formula  space group  functional  remark  ω_max(Γ) [cm⁻¹]
TiTa2Mo  F-43m  EAM (force field)  without LO-TO splitting  238
tetragonal AgSe4SiTl  I-4, #82  DFT-PBEsol  without LO-TO splitting  401
In13C2  R-3m  DFT-PBEsol  without LO-TO splitting  626
Cu5In2  Cccm  PET-OMat-S (machine-learned potential)  without LO-TO splitting  223
orthorhombic Al5Ga6La3Sc  F222, #22  MACE-MPA-0 (machine-learned potential)  without LO-TO splitting  270
rhombohedral MgSc2Se6Si  R-3, #148  DFT-PBEsol  without LO-TO splitting  334
rhombohedral BaO8Pd4  R-3m, #166  SevenNet-l3i5 (machine-learned potential)  without LO-TO splitting  541
orthorhombic AsLa2Te  Cmme, #67  PET-MAD-S 1.6 (machine-learned potential)  without LO-TO splitting  166
monoclinic In2N4SnZn  Pm, #6  DFT-PBEsol  without LO-TO splitting  609
Nb2Ru5  R-3m  PET-OMAD-S (machine-learned potential)  without LO-TO splitting  220
orthorhombic CdTa  Cmme, #67  DFT (LDA)  without LO-TO splitting  190
tetragonal AgBCuGaO4  I-4, #82  SevenNet-l3i5 (machine-learned potential)  without LO-TO splitting  834
orthorhombic AuCd3Cu2Mg2  C222, #21  SevenNet-l3i5 (machine-learned potential)  without LO-TO splitting  251
B2 CuSc  -  DFT (LDA)  without LO-TO splitting  197
trigonal O6RuSrTe  P312, #149  DFT-PBEsol  without LO-TO splitting  660
PAt3  R-3  rev-vdW-DF2  without LO-TO splitting  255
trigonal GaHSiSr  P3m1, #156  PET-MAD-S 1.6+D3(BJ) (machine-learned potential)  without LO-TO splitting  1123
triclinic S8V9  P1, #1  PET-OMat-S (machine-learned potential)  without LO-TO splitting  403
tetragonal FeSmSn  P4/nmm, #129  PET-OMat-S (machine-learned potential)  without LO-TO splitting  194
monoclinic ordered AuNbSe0.5S2.5  Cm, #8  SevenNet-0 (machine-learned potential)  without LO-TO splitting  348
rhombohedral BaCdClP  R3m, #160  PET-MAD-S 1.6 (machine-learned potential)  without LO-TO splitting  237
Mn2CoPt  P4/mmm  PET-OMat-S (machine-learned potential)  without LO-TO splitting  265
Ag2HgSnSe3Te  Cm  DFT (r2SCAN)  without LO-TO splitting  221
Fe4Pd3  I4/mmm  EAM (force field)  without LO-TO splitting  271